Calculated properties

When a Pd<sub>Ag</sub> center (next to 8 Ca) in Ag<sub>5</sub>IrCa<sub>6</sub> [#12] (1 in 15) is calculated with mBEEF (remark: doubtful: it includes the strain energy of another functional's geometry), the energy of substitution is -0.69 eV.
When a Pb<sub>In</sub> center in InZnLa [#186] (1 in 8) is calculated with HSE06 hybrid DFT (remark: doubtful: it includes the strain energy of another functional's geometry), the energy of substitution is -0.01 eV.
When a Ni<sub>Cr</sub> center in Cr<sub>2</sub>YO<sub>6</sub> [#162] (1 in 6) is calculated with DFT (PBEsol), the energy of substitution is 3.85 eV.
When a Sn<sub>P</sub> center in Ag<sub>2</sub>SrLi<sub>2</sub>P<sub>2</sub> [#166] (1 in 8) is calculated with PET-MAD-S 1.6 (machine-learned potential), the energy of substitution is 1.64 eV.
When As substituting for Se (site 1 of 2) in SrCa5Se6 [C2/m] (1 in 18) is calculated with r²SCAN+rVV10, the energy of substitution is 3.18 eV.
When a Li<sub>Pd</sub> center in Pd<sub>2</sub>Ti [#139] (1 in 18) is calculated with HSE06 hybrid DFT, the energy of substitution is 0.62 eV.
When a Pt<sub>Zn</sub> center in rocksalt ZnO (1 in 27) is calculated with DFT-LDA (remark: doubtful: it includes the strain energy of another functional's geometry), the energy of substitution is 4.11 eV.
We ran AM05 on an As<sub>S</sub> center (site 3 of 4) in SnPb<sub>7</sub>S<sub>8</sub> [#123] (1 in 16) (remark: doubtful: it includes the strain energy of another functional's geometry) and found that its energy of substitution is 1.47 eV.
When Mg substituting for Ti (12-fold site) in Ti6CuGa2 [P-62m] (1 in 18) is calculated with HSE06 hybrid DFT (remark: doubtful: it includes the strain energy of another functional's geometry), the energy of substitution is 0.29 eV.
When S substituting for Sb in Ga4GeSb2Se [I-42m] (1 in 10) is calculated with r2SCAN meta-GGA (remark: doubtful), the energy of substitution is -0.46 eV.
We ran MACE-MPA-0 (machine-learned potential) on Al substituting for Co in Fe2CoNi9 [P4/mmm] (1 in 4) and found that its energy of substitution is -1.75 eV.
We ran HSE06 hybrid DFT on a S<sub>O</sub> center (next to 1 Cd and 5 Mg) in ordered Mg<sub>0.75</sub>Cd<sub>0.25</sub>O [#65] (1 in 16) and found that its energy of substitution is 3.62 eV.
We ran r2SCAN meta-GGA on a Sn<sub>Si</sub> center in wurtz-stannite CdAg<sub>2</sub>SiS<sub>4</sub> (1 in 4) and found that its energy of substitution is 1.05 eV.
When a Sb<sub>P</sub> center in Ni<sub>4</sub>CaAsP<sub>2</sub> [#123] (1 in 8) is calculated with PET-OMat-S (machine-learned potential), the energy of substitution is 1.15 eV.
When an In<sub>Cd</sub> center in CdFrCl<sub>3</sub> [#221] (1 in 8) is calculated with HSE06 hybrid DFT (remark: doubtful: it includes the strain energy of another functional's geometry), the energy of substitution is 0.83 eV.
We ran HSE06 hybrid DFT on Nb substituting for Cr in CrFeAs [P-62m] (1 in 9) (remark: not the ground state; doubtful: it includes the strain energy of another functional's geometry) and found that its energy of substitution is -1.40 eV.
We ran PET-OMat-S+D3(BJ) (machine-learned potential) on a W<sub>Cd</sub> center in CdTe (1 in 16) and found that its energy of substitution is 4.20 eV.
When an Ag<sub>Hg</sub> center in Zn<sub>2</sub>HgMg<sub>3</sub>Te<sub>6</sub> [#156] (1 in 4) is calculated with HSE06 hybrid DFT (remark: doubtful: it includes the strain energy of another functional's geometry), the energy of substitution is 0.74 eV.
We ran DFT-LDA on a Sb<sub>Ca</sub> center in CaO (1 in 16) (remark: doubtful: it includes the strain energy of another functional's geometry) and found that its energy of substitution is 7.13 eV.
We ran PET-OMat-S+D3(BJ) (machine-learned potential) on a Te<sub>I</sub> center in KRbBrI [#123] (1 in 8) and found that its energy of substitution is 2.55 eV.
When a Se<sub>S</sub> center in In<sub>2</sub>CuAsS<sub>2</sub> [#119] (1 in 10) is calculated with r2SCAN meta-GGA, the energy of substitution is 0.14 eV.
We ran PBEsol+D3(BJ) on a Cd<sub>In</sub> center (site 3 of 5) in AlIn<sub>5</sub>N<sub>5</sub>As [#1] (1 in 10) (remark: doubtful: it includes the strain energy of another functional's geometry) and found that its energy of substitution is 0.84 eV.
We ran HSE06 hybrid DFT on a Sb<sub>Te</sub> center (4-fold site) in InAuTe<sub>2</sub> [#4] (1 in 16) (remark: doubtful: it includes the strain energy of another functional's geometry) and found that its energy of substitution is 0.89 eV.
We ran DFT (PBEsol) on In substituting for Mg in MgZnS2 [P-4m2] (1 in 8) and found that its energy of substitution is 2.93 eV.
We ran r2SCAN meta-GGA on a Pb<sub>Ag</sub> center (site 3 of 3) in Al<sub>3</sub>ZnAg<sub>4</sub>Ca<sub>2</sub> [#115] (1 in 16) and found that its energy of substitution is -0.13 eV.
We ran BEEF-vdW on Se substituting for P in MgZnSi2P4 [I-4] (1 in 16) (remark: doubtful: it includes the strain energy of another functional's geometry) and found that its energy of substitution is 0.85 eV.
When an In<sub>Sc</sub> center in GaSc<sub>2</sub>Y<sub>2</sub>N<sub>5</sub> [#166] (1 in 6) is calculated with r²SCAN+rVV10, the energy of substitution is 4.56 eV.
When a Pt<sub>Cd</sub> center in černýite (SnCdCu<sub>2</sub>S<sub>4</sub>) (1 in 4) is calculated with DFT-LDA (remark: doubtful: it includes the strain energy of another functional's geometry), the energy of substitution is 1.68 eV.
When Sn substituting for Ti (site 4 of 4) in HfTi4NbN6 [Pm] (1 in 8) is calculated with r2SCAN meta-GGA, the energy of substitution is 6.79 eV.
When a Cu<sub>Pt</sub> center in A15 PtV<sub>3</sub> [#223] (1 in 8) is calculated with r²SCAN-L (remark: doubtful: it includes the strain energy of another functional's geometry), the energy of substitution is 1.77 eV.
When a Ti<sub>Nb</sub> center in NbTaK<sub>2</sub>O<sub>6</sub> [#8] (1 in 4) is calculated with N12 (remark: doubtful: it includes the strain energy of another functional's geometry), the energy of substitution is 1.67 eV.
When Bi substituting for S (next to 6 Mg) in Mg6CdZnS8 [P4/mmm] (1 in 16) is calculated with r2SCAN meta-GGA, the energy of substitution is 5.11 eV.